Computed values

Vac(Se)⁰ in B1 lead(II) selenide (32-atom cell, Se-rich) was studied in r²SCAN, where its formation enthalpy equals 2.6 eV.

Within PET-OMAD-S (machine-learned potential), Ge(S)⁰ (site 1 of 2) in Ge6S2SeTe3 [P1, No. 1] (24-atom cell, from the pure elements) is found to have a formation enthalpy of 1.2 eV.

Vac(Zn)⁰ (site 2 of 2) in Mg4Zn3O7 [C2/m, No. 12] (56-atom cell, from the pure elements) was studied in r²SCAN+D4 (remark: doubtful: it includes the strain energy of another functional's geometry), where its formation enthalpy equals 4.8 eV.

Within PBEsol, Vac(Al)⁰ (12-fold site) in AgCuAl3 [P3m1, No. 156] (30-atom cell, from the pure elements) is found to have a formation enthalpy of 0.2 eV.

Within r²SCAN, a neutral O interstitial in rock-salt TaC [Fm-3m] (32-atom cell, Ta-rich) (remark: doubtful) is found to have a formation enthalpy of 2.2 eV.

Within SevenNet-0 (machine-learned potential), Vac(Nb)⁰ in a sheet of niobium disulphide (36-atom cell, S-rich) is found to have a formation enthalpy of 1.4 eV.

Within PBE, Ta(Nb)⁰ in TaNbC2 [P4/mmm, No. 123] (32-atom cell, from the pure elements) (remark: doubtful: it includes the strain energy of another functional's geometry) is found to have a formation enthalpy of -0.1 eV.

Within PBE, Ge(Se)⁰ (next to 3 Sb) in a sheet of GeSb2Se2Te2 (28-atom cell, from the pure elements) (remark: doubtful: it includes the strain energy of another functional's geometry) is found to have a formation enthalpy of 1.3 eV.